- Ga1 Mg3 Zn1 (C2/m): r2SCAN small-sphere absorption in water over the 400–700 nm range 7.5 μm²/μm³, small-sphere absorption in water over the 700–1350 nm range 3.1 μm²/μm³